First-principles data

| formula | case | method | remark | result |
|---|---|---|---|---|
| reaction Ir(EtCp)(chd)* → Ir(cyclo[CH2CHCHCHCHCH])(EtCp)* + H* on Ir(211) precovered with 7.7 O per nm² | 1.82 nm² cell, chd: 1,3-cyclohexadiene | harmonic transition-state theory on optB88-vdW//rev-vdW-DF2 | the same calculation in rev-vdW-DF2 missed its lab check on clean surfaces' barriers; an adsorbate's ring lies on the surface, and has nearly left its metal; a lower path may have been missed; may be too fast, as any rise to the separated fragments isn't counted | decadic logarithm of the forward rate coefficient in s⁻¹ at 200 °C 11.8; decadic logarithm of the forward rate coefficient in s⁻¹ at 300 °C 12.0; decadic logarithm of the forward rate coefficient in s⁻¹ at 400 °C 12.2 |
| the reaction Mo((CH3)3CN)2(N(CH3)2)2* → Mo((CH3)3CN)2(CH3NCH2)(N(CH3)2)* + H* on Mo(321) precovered with 3.0 N(CH3)2 per nm² | 1.67 nm² cell | harmonic transition-state theory on rev-vdW-DF2 | this method missed its lab check on clean surfaces' barriers; the program warned about an electronic state; an adsorbed state may be short-lived; may be too fast, as any rise to the separated fragments isn't counted; further bonds break past the saddle | decadic logarithm of the forward rate coefficient in s⁻¹ at 200 °C -2.1; decadic logarithm of the forward rate coefficient in s⁻¹ at 300 °C -0.7; decadic logarithm of the forward rate coefficient in s⁻¹ at 400 °C 0.3 |
| the reaction AlClF2* → AlClF* + F* on Al-terminated NiAl(100) | - | harmonic transition-state theory on RPBE//rev-vdW-DF2 | - | decadic logarithm of the forward rate coefficient in s⁻¹ at 200 °C 9.6; decadic logarithm of the forward rate coefficient in s⁻¹ at 300 °C 10.2; decadic logarithm of the forward rate coefficient in s⁻¹ at 400 °C 10.6; log10 kb (s⁻¹ per site, unit coverages) at 300 °C 8.8; common logarithm of the reaction probability per molecule striking the surface from the gas at 300 °C 0.0 |
| elementary step CCHCHCHC* → CHCHC* + CHC* on Rh(211) at an O precoverage of 5.6 nm⁻² | 1.07 nm² cell | harmonic transition-state theory on optB88-vdW//rev-vdW-DF2 | the same calculation in rev-vdW-DF2 missed its lab check on clean surfaces' barriers; the layer rearranges into a higher form than its reference, and a lower one may exist; the search may have missed a lower arrangement of the layer | decadic logarithm of the forward rate coefficient in s⁻¹ at 200 °C -3.4; decadic logarithm of the forward rate coefficient in s⁻¹ at 300 °C -0.4; decadic logarithm of the forward rate coefficient in s⁻¹ at 400 °C 1.7; log10 kb (s⁻¹ per site, unit coverages) at 300 °C 5.5 |